Task: estimate the PBEsol result for RbNaTeBr6 (space group P312, #149).
Answer: formation enthalpy -1.11 eV per atom

Q: What does HSE06 give for BaSrCu2Si2 (space group P-3m1, #164) (remark: doubtful: it includes the strain energy of another functional's geometry)?
A: The formation enthalpy is -0.28 eV per atom.

Task: estimate the r2SCAN result for SrBe2N2 (space group I4/mcm, #140).
Answer: formation enthalpy -1.23 eV per atom

Q: What does r2SCAN+rVV10 give for SrIn2SnO6 (space group R-3)?
A: The formation enthalpy is -2.15 eV per atom.

Q: What does r2SCAN+D3(BJ) give for ordered Sn0.5Ge0.5Se2 (space group P21/m, #11)?
A: The formation enthalpy is -0.29 eV per atom.

Task: estimate the HSE06 result for Ag2GeSTe2 (space group Cmc21).
Answer: formation enthalpy -0.17 eV per atom

Q: What does r2SCAN give for KSn2Se2S2 (space group P1, #1)?
A: The formation enthalpy is -0.74 eV per atom.

Task: estimate the SevenNet-0 (machine-learned potential) result for IrNiCuAlGa2 (space group I4mm, #107) (remark: doubtful: it relaxed to a cell whose proportions differ from the given one's by over 8%).
Answer: formation enthalpy -0.39 eV per atom

Q: What does LAK give for Co8Fe4Si3Ge (space group Pm-3m, #221)?
A: The formation enthalpy is -0.32 eV per atom.

Task: estimate the r2SCAN result for TaMo6 (space group R-3).
Answer: formation enthalpy -0.06 eV per atom

Q: What does r2SCAN+rVV10 give for CoPd2PtSe6 (space group R-3, #148)?
A: The formation enthalpy is -0.26 eV per atom.

Task: estimate the PET-OMAD-S (machine-learned potential) result for Hf2Ir (space group I4/mmm, #139).
Answer: formation enthalpy -0.65 eV per atom

Q: What does MS0 give for TiNb2Ru3 (space group P4/mmm, #123) (remark: doubtful: it includes the strain energy of another functional's geometry)?
A: The formation enthalpy is -0.46 eV per atom.

Q: What does r2SCAN give for Ta2V2Si4AsP3 (space group I4mm, #107)?
A: The formation enthalpy is -0.55 eV per atom.

Q: What does optB88-vdW give for vacancy-ordered double perovskite Cs2TeCl6 (remark: doubtful: it includes the strain energy of another functional's geometry)?
A: The formation enthalpy is -1.58 eV per atom.

Task: estimate the rVV10 result for a 2D sheet of ordered InSe0.75S0.25 (space group P2/m, #10) (1 layer).
Answer: formation enthalpy -0.44 eV per atom

Task: estimate the vdW-DF3-opt2 result for Ba2ZnAsSb (space group Cmc21, #36) (remark: doubtful: it includes the strain energy of another functional's geometry).
Answer: formation enthalpy -0.91 eV per atom

Task: estimate the WC result for Pb3SSeTe (space group P21/m, #11) (remark: doubtful: it includes the strain energy of another functional's geometry).
Answer: formation enthalpy -0.44 eV per atom

Task: estimate the LDA result for Hf2ZrW3N6 (space group P3, #143) (remark: doubtful: it includes the strain energy of another functional's geometry).
Answer: formation enthalpy -1.62 eV per atom

Task: estimate the HSE06 result for La3FeAl3Si2 (space group P-62m, #189) (remark: doubtful: it includes the strain energy of another functional's geometry).
Answer: formation enthalpy -0.44 eV per atom

Q: What does r2SCAN give for Hg5SeTe4 (space group I-4)?
A: The formation enthalpy is -0.21 eV per atom.

Task: estimate the GAM result for Ag5AuCu10 (space group Immm, #71).
Answer: formation enthalpy 0.08 eV per atom

Q: What does rev-vdW-DF2 give for TaSnS4 (space group C2/m, #12)?
A: The formation enthalpy is -0.82 eV per atom.

Q: What does HSE06 give for ZnHfN2 (space group P3m1)?
A: The formation enthalpy is -1.06 eV per atom.

Q: What does PET-MAD-S 1.6 (machine-learned potential) give for VHf3NbC5 (space group Imm2, #44)?
A: The formation enthalpy is -0.89 eV per atom.

Task: estimate the rVV10 result for SnPbCd2Br4I4 (space group P-1) (remark: doubtful: it relaxed to a cell whose proportions differ from the given one's by over 8%).
Answer: formation enthalpy -1.01 eV per atom

Q: What does PET-MAD-S 1.6 (machine-learned potential) give for Pt3AuZn2 (space group P4/mmm, #123)?
A: The formation enthalpy is -0.43 eV per atom.

Task: estimate the PBEsol result for MgTm (space group Pm-3m, #221).
Answer: formation enthalpy -0.09 eV per atom

Q: What does r2SCAN give for MgHfPtZn (space group F-43m, #216)?
A: The formation enthalpy is -0.68 eV per atom.

Q: What does PBEsol give for CaCu4Zn2 (space group I4/mmm)?
A: The formation enthalpy is -0.13 eV per atom.

Task: estimate the PET-MAD-S 1.6 (machine-learned potential) result for ZrSeTe (space group P63mc, #186) (remark: doubtful: it includes the strain energy of another functional's geometry).
Answer: formation enthalpy -1.33 eV per atom

Task: estimate the r2SCAN+SOC result for IrAu2Zn5 (space group I4/mmm) (remark: doubtful: it includes the strain energy of another functional's geometry).
Answer: formation enthalpy -0.22 eV per atom